First-principles data

VCu3Rb4F12 (I4/mmm) by PBE+U => lattice parameter along the a axis 8.708 Å, unit cell dimension c 8.087 Å
Mg2AsI (R3m), P = 2 GPa by DFT-PBE => lattice parameter along the a axis 4.394 Å, unit cell dimension c 21.68 Å, density 3.442 g/cm3, mean distance to the closest neighbouring atom 2.596 Å, average distance from the I site to its 4 nearest neighbors 2.993 Å